Relaxed structures from a DFT study of randomly placed Ti atoms on Al sites in IrAl (Pm-3m); 2.8 per 100 lattice sites, or 6% of the Al sites

They can include metastable forms, forms that only their symmetry keeps from distorting, and reference structures, such as a clean host or a free molecule. Many lattices were held, and may come from another functional. Learned potentials proposed many of the starting structures, and made any amorphous part.

A periodic cell (100 Al, 106 Ir and 6 Ti atoms), relaxed in PBEsol with the lattice free:
212
Lattice="0.0025 -11.9962 5.9947 3.0014 -5.9971 -11.9862 14.9886 2.9943 2.9941" pbc="T T T"
Al 4.497 -7.496 -10.493
Ir 2.988 -9.007 -9.002
Ir 6.004 -9.012 -8.996
Ir 2.987 -5.99 -9.002
Ir 6.003 -5.987 -9.004
Ir 8.995 -6.002 -9.005
Ir 12.01 -6.009 -9.002
Al 4.489 -13.505 -7.502
Al 4.487 -10.507 -7.501
Al 7.504 -10.509 -7.501
Ti 4.494 -7.5 -7.511
Al 7.498 -7.497 -7.499
Al 10.506 -7.5 -7.5
Al 13.499 -7.506 -7.492
Al 4.491 -4.484 -7.504
Al 7.498 -4.485 -7.499
Ti 10.507 -4.49 -7.505
Al 13.501 -4.502 -7.494
Al 16.486 -4.502 -7.499
Ir 2.997 -14.995 -5.997
Ir 5.993 -14.995 -5.999
Ir 2.992 -12.003 -5.995
Ir 5.986 -12.01 -6.005
Ir 9.011 -12.012 -6.006
Ir 12.005 -12 -5.998
Ir 2.993 -9.007 -5.987
Ir 5.999 -9.01 -5.988
Ir 9.002 -9.001 -5.997
Ir 12 -9.001 -5.996
Ir 14.993 -9.004 -5.996
Ir 2.995 -5.992 -5.99
Ir 5.993 -5.979 -5.994
Ir 9.001 -5.99 -5.995
Ir 12.006 -6.006 -5.988
Ir 14.993 -6.007 -5.997
Ir 2.998 -2.989 -5.997
Ir 5.995 -2.993 -5.992
Ir 8.995 -2.99 -5.985
Ir 12.008 -2.992 -5.984
Ir 14.99 -3 -5.998
Al 4.497 -16.488 -4.501
Al 7.497 -16.486 -4.503
Al 4.491 -13.5 -4.498
Al 7.484 -13.492 -4.498
Al 10.508 -13.493 -4.498
Al 13.514 -13.483 -4.499
Al 4.488 -10.509 -4.489
Ti 7.506 -10.538 -4.49
Al 10.508 -10.502 -4.498
Al 13.494 -10.498 -4.499
Al 16.489 -10.502 -4.499
Al 4.492 -7.498 -4.488
Ti 7.497 -7.47 -4.481
Al 10.505 -7.5 -4.492
Al 13.5 -7.509 -4.49
Al 16.486 -7.508 -4.497
Ti 1.489 -4.49 -4.485
Al 4.494 -4.486 -4.485
Al 7.499 -4.482 -4.48
Al 10.504 -4.494 -4.49
Al 13.495 -4.51 -4.498
Al 16.486 -4.509 -4.501
Al 10.505 -1.504 -4.494
Al 13.499 -1.495 -4.492
Al 16.482 -1.498 -4.502
Ir 2.994 -14.99 -3
Ir 5.995 -14.991 -3.001
Ir 8.997 -14.984 -3.007
Ir 12.015 -14.988 -3.009
Ir 14.997 -14.995 -3.001
Ir 17.988 -14.994 -2.999
Ir 2.993 -12.001 -2.993
Ir 5.986 -12.007 -2.983
Ir 9.012 -12.007 -2.985
Ir 12.005 -11.998 -2.996
Ir 14.996 -11.995 -3.001
Ir 2.996 -9.004 -2.987
Ir 5.994 -9.004 -2.991
Ir 9.004 -9.001 -2.989
Ir 11.998 -9 -2.994
Ir 14.991 -9.004 -2.999
Ir 2.999 -6 -2.981
Ir 5.987 -5.986 -2.978
Ir 9.01 -5.988 -2.983
Ir 12.001 -6 -2.992
Ir 14.992 -6.007 -2.996
Ir 2.999 -2.986 -2.983
Ir 5.992 -2.994 -2.988
Ir 9.003 -2.996 -2.99
Ir 12.001 -3.001 -2.994
Ir 14.986 -3.011 -3.002
Al 4.494 -13.498 -1.495
Al 7.495 -13.497 -1.49
Al 10.51 -13.5 -1.49
Al 13.503 -13.493 -1.499
Al 16.484 -13.492 -1.509
Al 1.497 -10.498 -1.496
Al 4.488 -10.502 -1.488
Al 7.499 -10.503 -1.488
Al 10.508 -10.503 -1.489
Al 13.496 -10.498 -1.501
Al 16.488 -10.499 -1.502
Al 1.498 -7.505 -1.492
Al 4.495 -7.502 -1.482
Al 7.498 -7.496 -1.489
Al 10.506 -7.496 -1.49
Al 13.495 -7.503 -1.499
Al 16.484 -7.508 -1.495
Al 1.495 -4.498 -1.49
Al 4.492 -4.49 -1.483
Al 7.499 -4.494 -1.491
Al 10.506 -4.492 -1.489
Al 13.494 -4.508 -1.498
Al 16.487 -4.509 -1.493
Al 1.495 -1.492 -1.491
Al 4.496 -1.495 -1.488
Al 7.499 -1.504 -1.496
Al 10.503 -1.505 -1.496
Al 13.49 -1.503 -1.497
Ir 2.994 -11.994 0.003
Ir 5.993 -11.999 0.005
Ir 9.003 -12.001 0.005
Ir 12.003 -11.996 0.002
Ir 14.99 -11.994 -0.003
Ir 2.993 -9 0.005
Ir 5.994 -8.999 -0.001
Ir 9.005 -8.998 -0.001
Ir 11.999 -8.999 -0.001
Ir 14.989 -9.001 -0.003
Ir 2.994 -6.002 0.003
Ir 5.998 -5.998 0.002
Ir 9.001 -5.998 0.002
Ir 11.998 -6.002 0.003
Ir 14.987 -6.006 0.002
Ir 2.996 -3 0.003
Ir 5.998 -3.002 0.004
Ir 8.999 -3.004 0.003
Ir 11.998 -3.005 0.004
Ir 14.98 -3.011 0.01
Ir 2.994 0.002 -0.001
Ir 5.989 -0.009 0.006
Ir 9.007 -0.01 0.007
Ir 11.997 -0.002 0.001
Ir 14.98 0.008 0.008
Al 1.498 -13.487 1.503
Al 4.494 -13.497 1.496
Al 7.494 -13.494 1.506
Al 1.497 -10.497 1.501
Al 4.493 -10.498 1.495
Al 7.5 -10.498 1.495
Al 10.503 -10.499 1.495
Al 13.488 -10.49 1.493
Al 16.486 -10.496 1.494
Al 1.496 -7.501 1.498
Al 4.49 -7.496 1.491
Al 7.5 -7.498 1.49
Al 10.504 -7.495 1.49
Al 13.495 -7.502 1.498
Al 1.496 -4.505 1.495
Al 4.503 -4.508 1.494
Al 7.5 -4.502 1.498
Al 10.497 -4.503 1.497
Al 13.487 -4.511 1.505
Al 4.486 -1.515 1.497
Al 7.498 -1.511 1.498
Al 10.51 -1.517 1.496
Al 13.49 -1.503 1.502
Al 10.504 1.496 1.494
Al 13.486 1.504 1.503
Ir 2.998 -11.994 2.999
Ir 5.991 -12.001 2.991
Ir 9.008 -12.003 2.992
Ir 11.998 -11.997 2.996
Ir 14.982 -11.989 2.99
Ir 2.994 -8.999 2.993
Ir 5.991 -8.996 2.984
Ir 9.008 -8.995 2.985
Ir 11.996 -8.997 2.994
Ir 14.989 -8.998 2.995
Ir 2.994 -6.005 2.991
Ir 6.002 -6.007 2.99
Ir 9.003 -6.003 2.991
Ir 11.996 -6.002 2.996
Ir 14.989 -6.004 2.997
Ir 6.001 -3.005 2.994
Ir 9.003 -3.005 2.994
Ir 11.994 -3.007 2.997
Ir 14.986 -3.009 2.996
Ir 11.993 -0.005 2.994
Ir 14.985 -0.004 2.995
Al 1.497 -10.497 4.493
Al 4.493 -10.496 4.494
Ti 7.499 -10.5 4.497
Al 10.503 -10.499 4.494
Al 13.491 -10.494 4.494
Al 4.492 -7.502 4.485
Al 7.508 -7.506 4.481
Al 10.502 -7.497 4.49
Al 13.493 -7.502 4.492
Al 7.507 -4.506 4.484
Al 10.495 -4.502 4.492
Al 13.491 -4.506 4.492
Al 13.483 -1.513 4.484
Ir 5.994 -8.99 5.994
Ir 9.011 -8.992 5.998
Ir 11.997 -8.998 5.991
Ir 14.988 -8.998 5.993
Ir 11.997 -6 5.988
Ir 14.986 -6.005 5.989
Ir 14.981 -3.009 5.986
Al 7.502 -10.497 7.488
Al 13.493 -7.5 7.488

A periodic cell (100 Al, 106 Ir and 6 Ti atoms), relaxed in PBEsol with the lattice free:
212
Lattice="-2.9981 11.9918 5.9982 2.9955 -5.9924 11.9881 14.9854 2.9973 -0.0014" pbc="T T T"
Al 1.494 1.502 1.5
Al 4.496 1.494 1.509
Al 7.499 1.49 1.51
Al 10.497 1.49 1.504
Al 7.5 4.492 1.503
Al 10.496 4.496 1.49
Al 13.481 4.507 1.493
Ir 3.003 0.008 3.011
Ir 5.994 0 3.005
Ir -0.003 3.001 2.998
Ir 2.996 2.998 3.003
Ir 5.996 2.994 2.998
Ir 8.996 2.994 3
Ir 11.984 3.007 2.992
Ir 14.983 3.016 3
Ir -0.012 5.989 2.991
Ir 3.001 5.99 2.989
Ir 5.986 5.992 2.988
Ir 9.003 5.992 2.993
Ir 11.988 5.998 2.997
Al 1.502 -1.5 4.502
Al 4.497 -1.5 4.5
Al 1.502 1.511 4.504
Al 4.501 1.507 4.504
Al 7.494 1.499 4.499
Al 10.487 1.498 4.499
Ti 13.479 1.497 4.502
Al 1.495 4.496 4.498
Al 4.496 4.491 4.496
Al 7.494 4.494 4.497
Al 10.489 4.497 4.498
Al 13.48 4.51 4.505
Al -1.503 7.492 4.494
Ti 1.508 7.49 4.492
Al 4.495 7.496 4.498
Ti 7.488 7.493 4.498
Al 10.493 7.495 4.498
Al 13.481 7.491 4.498
Al 7.491 10.495 4.496
Al 10.487 10.49 4.49
Ir 2.998 0.003 5.998
Ir 5.991 0.001 5.992
Ir 8.988 -0.001 5.997
Ir 11.982 -0.007 6
Ir 14.995 -0.011 5.999
Ir 0.001 3.001 6.001
Ir 2.997 3.001 5.999
Ir 5.993 3 5.996
Ir 8.99 2.999 5.998
Ir 11.981 3.007 6.003
Ir 14.994 3.009 6
Ir -0.008 5.989 6.003
Ir 3.007 5.987 6.007
Ir 5.986 5.988 6.004
Ir 8.998 5.989 6.005
Ir 11.986 5.997 6
Ir -0.001 8.995 5.996
Ir 3.004 9.002 6.004
Ir 5.985 9 6.007
Ir 8.996 8.997 6.002
Ir 11.984 8.991 5.995
Ir 0.003 11.996 5.992
Ir 3 11.996 6.001
Ir 5.997 11.99 6
Ir 8.989 11.987 5.993
Ir 11.978 11.983 5.989
Al 1.502 -1.496 7.496
Al 4.488 -1.497 7.488
Al 7.485 -1.497 7.485
Al 10.487 -1.506 7.492
Al 1.503 1.508 7.501
Al 4.486 1.509 7.486
Al 7.486 1.508 7.485
Al 10.489 1.509 7.49
Al 13.498 1.509 7.487
Al 1.497 4.496 7.5
Al 4.495 4.488 7.509
Al 7.493 4.495 7.499
Al 10.488 4.499 7.509
Al 13.489 4.504 7.498
Al -1.497 7.484 7.494
Al 1.502 7.491 7.501
Al 4.494 7.496 7.505
Al 7.491 7.493 7.5
Al 10.491 7.495 7.5
Al 13.48 7.49 7.501
Ti -1.502 10.499 7.498
Al 1.501 10.497 7.504
Al 4.494 10.505 7.513
Al 7.486 10.487 7.496
Al 10.489 10.487 7.497
Al 10.483 13.49 7.492
Ir 2.994 -2.995 8.989
Ir 5.978 -3.004 8.979
Ir 8.988 -2.999 8.986
Ir 2.992 0.005 8.991
Ir 5.977 0.014 8.98
Ir 8.99 0.007 8.989
Ir 12.001 0.012 8.981
Ir 14.988 0.004 8.988
Ir -0.001 2.999 8.996
Ir 2.993 3.001 8.995
Ir 5.989 3.003 8.991
Ir 8.988 2.999 8.991
Ir 11.991 3.005 8.991
Ir 14.987 3.003 8.992
Ir 0 5.991 8.999
Ir 2.997 5.995 8.997
Ir 5.994 5.998 8.997
Ir 8.991 5.995 8.997
Ir 11.989 5.998 8.996
Ir 0.005 8.985 9.005
Ir 2.997 8.994 9
Ir 5.991 8.993 8.999
Ir 8.988 8.989 8.994
Ir 11.987 8.989 8.996
Ir 5.995 11.987 9
Ir 8.983 11.979 8.991
Ir 11.984 11.972 8.997
Al 4.486 -4.496 10.483
Al 1.498 -1.493 10.487
Al 4.482 -1.493 10.488
Ti 7.456 -1.494 10.486
Ti 10.525 -1.496 10.487
Al 13.495 -1.497 10.486
Al 16.475 -1.49 10.48
Al 1.497 1.502 10.491
Al 4.486 1.508 10.49
Al 7.484 1.51 10.49
Al 10.495 1.511 10.488
Al 13.493 1.509 10.487
Al 1.497 4.498 10.491
Al 4.493 4.5 10.491
Al 7.491 4.498 10.489
Al 10.489 4.497 10.49
Al 13.488 4.5 10.488
Al 1.503 7.489 10.499
Al 4.493 7.497 10.493
Al 7.491 7.495 10.493
Al 10.49 7.495 10.49
Al 13.486 7.494 10.491
Al 4.494 10.491 10.498
Al 7.486 10.485 10.497
Al 10.483 10.48 10.501
Al 13.492 10.482 10.497
Ir 2.99 -2.993 11.984
Ir 5.98 -3.005 11.991
Ir 8.992 -2.999 11.988
Ir 11.999 -3.007 11.996
Ir 14.983 -2.993 11.983
Ir 17.968 -2.985 11.978
Ir 2.989 0.006 11.987
Ir 5.977 0.013 11.996
Ir 8.991 0.005 11.987
Ir 12.003 0.013 11.995
Ir 14.986 0.01 11.985
Ir 2.991 3.005 11.986
Ir 5.988 3.007 11.986
Ir 8.99 3.003 11.986
Ir 11.993 3.007 11.988
Ir 14.985 3.004 11.985
Ir -0.001 5.993 11.99
Ir 2.995 5.996 11.986
Ir 5.991 5.999 11.986
Ir 8.992 5.996 11.984
Ir 11.988 5.998 11.985
Ir 14.983 5.998 11.985
Ir 0 8.991 11.995
Ir 2.993 8.993 11.991
Ir 5.991 8.99 11.993
Ir 8.992 8.987 11.991
Ir 11.991 8.989 11.991
Al 4.485 -1.498 13.488
Al 7.487 -1.509 13.48
Al 1.492 1.504 13.483
Al 4.481 1.513 13.49
Al 7.485 1.512 13.485
Al 10.493 1.512 13.489
Al 13.498 1.513 13.49
Al 16.476 1.498 13.479
Al 1.489 4.503 13.482
Al 4.491 4.505 13.484
Al 7.491 4.514 13.471
Al 10.49 4.503 13.48
Al 13.493 4.508 13.479
Al 1.487 7.487 13.482
Al 4.487 7.488 13.48
Al 7.496 7.487 13.48
Al 10.498 7.487 13.479
Al 13.485 7.494 13.487
Al 10.496 10.488 13.489
Al 13.491 10.486 13.495
Ir 2.985 3.01 14.98
Ir 6.001 3.014 14.98
Ir 8.983 3.012 14.979
Ir 11.995 3.012 14.979
Ir 14.984 3.003 14.982
Ir -0.006 5.997 14.987
Ir 2.989 5.998 14.981
Ir 5.994 6.002 14.982
Ir 8.994 5.997 14.983
Ir 11.988 5.998 14.982
Ir 14.98 6 14.982
Ir 9.004 8.984 14.977
Ir 11.989 8.993 14.983
Al 1.488 4.504 16.484
Al 4.498 4.506 16.482
Al 7.491 4.51 16.487
Al 4.494 7.496 16.48
Al 7.498 7.49 16.485
Al 10.494 7.492 16.484
Al 13.48 7.496 16.481

A periodic cell (100 Al, 106 Ir and 6 Ti atoms), relaxed in PBEsol with the lattice free:
212
Lattice="-0.0001 -5.9901 11.9854 -8.9981 8.992 5.9962 -11.996 -8.99 -2.9987" pbc="T T T"
Al -13.499 -7.493 -1.496
Al -10.509 -7.501 -1.491
Ir -12.002 -8.991 0
Ir -15 -5.993 0
Ir -12.005 -5.996 0.004
Ir -9.005 -6.003 0.008
Ir -9.004 -2.985 0.01
Ir -5.985 -2.986 0.01
Ir -0.006 -0.007 0.004
Al -13.503 -7.486 1.494
Al -10.499 -7.492 1.496
Al -16.499 -4.489 1.497
Al -13.502 -4.491 1.497
Al -10.501 -4.492 1.5
Al -7.495 -4.493 1.498
Al -4.491 -4.494 1.5
Al -13.496 -1.499 1.501
Al -10.501 -1.489 1.508
Al -7.495 -1.491 1.503
Al -4.489 -1.491 1.507
Al -1.499 -1.499 1.501
Al -4.499 1.5 1.504
Ir -11.993 -8.98 2.985
Ir -8.996 -8.99 2.99
Ir -15.004 -5.986 2.989
Ir -11.998 -5.986 2.988
Ir -8.996 -5.991 2.989
Ir -5.994 -5.992 2.992
Ir -17.999 -2.995 2.998
Ir -14.999 -2.992 2.996
Ir -12 -2.992 2.994
Ir -8.994 -2.991 2.993
Ir -5.995 -2.991 2.993
Ir -2.997 -2.996 2.994
Ir -18.006 -0.008 3.009
Ir -14.987 -0.007 3.007
Ir -11.993 0.002 3.001
Ir -8.992 0.006 2.999
Ir -5.998 0.003 2.997
Ir -3.001 0.003 2.997
Ir -8.995 3.001 2.999
Ir -6.001 2.999 2.999
Ti -13.503 -10.495 4.483
Al -10.504 -10.496 4.47
Al -13.503 -7.483 4.486
Al -10.493 -7.483 4.48
Al -7.496 -7.492 4.488
Al -16.505 -4.483 4.486
Al -13.508 -4.493 4.482
Al -10.497 -4.481 4.474
Al -7.489 -4.494 4.479
Al -4.496 -4.494 4.476
Al -19.504 -1.504 4.502
Al -16.497 -1.499 4.5
Al -13.494 -1.502 4.499
Al -10.494 -1.494 4.492
Al -7.493 -1.495 4.49
Al -4.502 -1.496 4.49
Al -1.503 -1.497 4.49
Al -16.495 1.494 4.502
Al -13.491 1.501 4.496
Al -10.492 1.505 4.493
Al -7.493 1.509 4.489
Al -4.507 1.508 4.488
Al -13.476 4.498 4.513
Al -10.494 4.497 4.498
Al -7.5 4.499 4.497
Ir -11.995 -11.996 5.996
Ir -15.018 -8.989 5.988
Ir -11.986 -8.987 5.986
Ir -9.01 -8.994 5.981
Ir -15.012 -5.982 5.981
Ir -11.991 -5.981 5.977
Ir -9 -5.979 5.977
Ir -5.987 -5.982 5.981
Ir -17.998 -2.996 5.991
Ir -15.001 -2.996 5.99
Ir -12.003 -2.999 5.983
Ir -8.988 -2.998 5.983
Ir -5.996 -2.997 5.986
Ir -3.007 -3.004 5.981
Ir -18 -0.004 5.997
Ir -14.993 -0.001 5.997
Ir -11.998 0.01 5.988
Ir -8.986 0.011 5.987
Ir -6 0.008 5.987
Ir -3.013 0.01 5.985
Ir -14.985 2.989 6.005
Ir -11.99 2.999 5.998
Ir -8.994 3.002 5.993
Ir -6.003 3.003 5.992
Ir -11.99 5.999 6
Ir -8.998 5.995 5.995
Al -13.501 -10.491 7.495
Al -10.507 -10.493 7.49
Al -16.507 -7.482 7.496
Ti -13.498 -7.481 7.495
Al -10.498 -7.473 7.489
Ti -7.499 -7.487 7.482
Al -4.485 -7.484 7.484
Al -16.501 -4.489 7.489
Al -13.503 -4.492 7.488
Al -10.494 -4.487 7.49
Al -7.491 -4.493 7.492
Al -4.497 -4.494 7.491
Al -1.501 -4.499 7.491
Al -19.494 -1.497 7.487
Al -16.496 -1.497 7.491
Al -13.499 -1.497 7.491
Ti -10.494 -1.495 7.491
Al -7.492 -1.495 7.491
Al -4.509 -1.503 7.482
Al -16.494 1.494 7.495
Al -13.49 1.496 7.499
Al -10.49 1.503 7.491
Al -7.494 1.505 7.491
Al -4.511 1.507 7.485
Al -10.494 4.497 7.492
Al -7.501 4.499 7.491
Ir -12.001 -11.992 8.994
Ir -9.015 -11.987 8.992
Ir -15.01 -8.998 8.995
Ir -11.99 -8.994 8.995
Ir -9.016 -8.99 8.991
Ir -5.975 -8.99 8.989
Ir -18 -5.992 8.989
Ir -15.008 -5.984 8.997
Ir -11.992 -5.979 9.001
Ir -9.002 -5.982 9.002
Ir -5.983 -5.985 8.997
Ir -2.997 -5.991 8.992
Ir -17.997 -2.996 8.983
Ir -14.998 -2.993 8.99
Ir -12 -3 8.996
Ir -8.986 -2.999 8.999
Ir -5.997 -2.997 8.994
Ir -3.011 -3.002 8.996
Ir -14.995 0.003 8.991
Ir -11.998 0.011 8.997
Ir -8.986 0.01 8.997
Ir -6 0.006 8.99
Ir -11.992 2.999 8.99
Ir -8.996 2.999 8.989
Ir -6.003 3.003 8.986
Ir -8.998 5.994 8.99
Al -13.5 -10.488 10.492
Al -10.508 -10.492 10.511
Ti -7.493 -10.485 10.502
Al -16.501 -7.495 10.487
Al -13.493 -7.497 10.484
Al -10.501 -7.483 10.499
Al -7.493 -7.485 10.493
Al -4.486 -7.484 10.494
Al -19.499 -4.499 10.483
Al -16.504 -4.485 10.492
Al -13.5 -4.494 10.495
Al -10.492 -4.481 10.507
Al -7.488 -4.495 10.501
Al -4.498 -4.493 10.503
Al -1.502 -4.498 10.494
Al -16.496 -1.495 10.481
Al -13.484 -1.494 10.479
Al -10.491 -1.495 10.492
Al -7.493 -1.495 10.493
Al -4.509 -1.501 10.494
Al -13.496 1.508 10.49
Al -10.492 1.505 10.492
Al -7.492 1.507 10.494
Al -10.496 4.492 10.482
Al -7.494 4.49 10.48
Ir -15 -8.989 11.986
Ir -12.001 -8.985 11.992
Ir -18.006 -6.003 11.978
Ir -14.992 -5.999 11.979
Ir -11.995 -5.988 11.99
Ir -8.995 -5.985 11.995
Ir -5.993 -5.987 11.993
Ir -2.996 -5.991 11.989
Ir -18.007 -2.99 11.979
Ir -14.983 -2.984 11.981
Ir -11.99 -2.992 11.989
Ir -8.991 -2.99 11.992
Ir -6 -2.992 11.993
Ir -3.005 -2.999 11.993
Ir -14.982 -0.004 11.977
Ir -11.989 0.004 11.986
Ir -8.995 0.003 11.988
Ir -6.002 0 11.99
Ir -11.993 3.001 11.984
Ir -8.998 2.998 11.985
Ir -8.996 5.984 11.975
Al -16.499 -7.49 13.487
Al -19.501 -4.508 13.487
Ti -16.496 -4.497 13.481
Al -13.485 -4.498 13.482
Al -10.493 -4.489 13.49
Al -7.497 -4.489 13.489
Al -16.495 -1.494 13.482
Al -13.477 -1.493 13.482
Al -10.493 -1.493 13.488
Al -7.5 -1.492 13.489
Al -4.507 -1.5 13.495
Al -10.496 1.501 13.486
Al -7.508 1.493 13.48
Ir -14.974 -2.991 14.984
Ir -11.989 -2.992 14.985
Ir -11.99 0.005 14.986
Ir -8.999 0.003 14.986
Ir -6.004 0.002 14.985
Ir -9.001 2.995 14.985
Al -10.497 1.501 16.484
Al -7.506 1.497 16.484
